{"compound": "α-Al2O3", "space_group": "R-3c, no. 167", "system": "zirconium interstitial defect (Zr(i)), in the most stable geometry along its diffusion pathway", "method": "HSE06 hybrid DFT", "remark": "a rival form or path lies close; not checked against measurements", "relaxation volume for q = +2, EF at the VBM [Å³]": 28.3, "relaxation volume in charge state +2 with the Fermi level at the conduction band minimum [Å³]": 44.7}
{"compound": "bare ruthenium(0001)", "system": "reaction Ru(EtCp)(NC4H4) → C11H12NRu* + H* (by C-H scission; Ru(EtCp)(NC4H4) = (ethylcyclopentadienyl)(pyrrolyl)ruthenium), 1.01 nm² periodic slab, gas held at 10 Pa", "method": "transition-state theory on optB88-vdW//r2SCAN+rVV10", "remark": "r2SCAN+rVV10 missed its lab check on sticking probabilities; crowded by its periodic images; with estimated vibrations", "log10(k_−1/s⁻¹) for the reverse step at 250 °C": 7.7, "decadic logarithm of the reaction probability per incident molecule at 250 °C": 0.0}
{"compound": "the Σ25 (430)[001] symmetric tilt grain boundary in fluorite NiSi2", "method": "r2SCAN meta-GGA", "remark": "not checked against measurements", "GBE [J/m²]": 0.871, "ΔV/A [Å]": 0.16}
{"compound": "ferroelectric Pca2_1 Hf0.5Zr0.5O2(001) film sandwiched between Mo(110) electrodes under short-circuit conditions", "system": "8 cation layers thick, ordered alloy, bcc Mo strained to match the film, abrupt interfaces, single domain, polarization relative to cubic fluorite, 1/6 extra O per outermost cation at the top interface, P pointing toward that interface", "method": "r2SCAN+rVV10", "remark": "the same calculation in HSE06 missed its lab check", "electron barrier Φe at the interface with negative bound polarization charge [eV]": 1.65, "φBn at the interface where P points from the film into the electrode [eV]": 1.54, "hole SBH at the interface on the tail side of the polarization vector [eV]": 2.97, "p-type SBH (polarization into the interface) [eV]": 3.08}
{"compound": "Si(111), with one OH on each top Si atom", "system": "etch step (*Si)3Si(OH) + HF(g) → (*Si)3SiF + H2O(g) (HF replacing OH), 1.15 nm² cell", "method": "r2SCAN+rVV10", "new silicon–fluorine bond length in the product [Å]": 1.62}
{"compound": "bare (-111)-oriented monoclinic ZrO2 surface", "system": "ordered monolayer of the phosphonic acid C10H6F17O3P (R-PO(OH)2 → RPO3H* + H*, R = 1H,1H,2H,2H-perfluorodecyl, H* on a surface anion), packing density 3.38 molecules/nm², 3 per supercell", "method": "r2SCAN+rVV10 on rev-vdW-DF2 geometries", "remark": "not checked against measurements; protons moved, so the layer isn't quite the equation's product", "per-molecule reaction energy ΔEr (from the uncoated surface and gaseous reactant, ΔEr < 0 favorable) [eV]": -4.03}
{"compound": "amorphous HfO2 with 6.7 OH per 100 Å² of surface", "system": "reaction Hf(NEtMe)4 → HfC12H32N4(H)* (in which the surface's O-H bond parts, with what it took from the surface in brackets; Hf(NEtMe)4 = tetrakis(ethylmethylamido)hafnium) at a full inhibitor layer of trimethoxy(propyl)silane (bound by Si(nPr)(OMe)3 + H* → SiC5H13O2* + CH4O; 2.5 per nm²), surface cell area 1.19 nm²", "method": "HSE06-D3(BJ)//r2SCAN+rVV10", "remark": "not checked against measurements; one patch of a glass that a learned potential made; other bonds change too", "reaction energy before product desorption, relative to the separated reactants [eV]": 0.38}
{"compound": "CoCl(OH2)⁺ + Cl + 2e⁻ channel in electron ionization of gaseous CoCl2(OH2)", "method": "ωB97M-V//ωB97X-D3(BJ)", "remark": "not checked against measurements", "thermochemical threshold Eth(0 K) [eV]": 11.32}
{"compound": "H-precovered 4H-SiC(0001) surface with bilayer steps, bare only where the reaction needs open sites", "system": "reaction SiH3* + H* → SiH2* + H2(g) (elimination from an adsorbed fragment; the group's H leaves with the other site's H, and its Si atom bonds to that site) at two neighbouring atoms of a step's edge (C-SiH3 and C-H), 2.62 nm² supercell", "method": "HSE06-D3(BJ)//r2SCAN+rVV10", "remark": "not checked against measurements", "Ea from the start of the path [eV]": 3.51, "reverse activation energy from the adsorbed products [eV]": 1.06}
{"compound": "amorphous InGaZnO_x (In/Ga/Zn molar ratio 5/1/3)", "system": "O atom (neighbours Ga at 1.93 Å (which has 5 O), Zn at 2.04 Å (4 O), Zn at 2.08 Å (5 O), In at 2.21 Å (6 O)), quenched sample no. 3, free of defects, convolved with a 1 eV broadening function, energies calibrated on the observed peak of ZnO", "method": "r2SCAN with half a core hole", "remark": "such values missed their lab check; a learned potential made the glass", "O K-edge absorption onset at a cross section of 0.25 Mb [eV]": 531.58, "center of gravity of the O K-edge absorption from 528 to 548 eV [eV]": 539.02, "energy position of peak 1 of 3 in the O K-edge X-ray absorption near-edge structure [eV]": 533.9, "O K-edge NEXAFS peak energy (2nd peak out of 3) [eV]": 536.9, "hν at O K-edge XAS peak 3 of 3 [eV]": 541.4}
{"compound": "N_O in amorphous In-Ga-Zn-O (In:Ga:Zn = 1:2:1)", "system": "oxygen position formerly bound to gallium (1.85 Å), zinc (1.94 Å) and indium (2.27 Å)", "method": "DD-PBE0", "remark": "a learned potential made the glass; not checked against measurements, and a related check on crystals missed; a single hole may be bound too weakly; one site in one model", "U_eff [eV]": 1.06}
{"compound": "HfZrO4", "space_group": "Pc", "system": "Ag on Hf's site, an ordered alloy, in its lowest form at each charge", "method": "HSE06 hybrid DFT", "remark": "not checked against measurements", "(1-/2-) thermodynamic transition level above the valence band edge [eV]": 1.79, "pressure coefficient of the (-1/-2) charge transition level with respect to the valence band edge [meV/GPa]": 31, "∂(E_CBM − ε(-1/-2))/∂P [meV/GPa]": -20}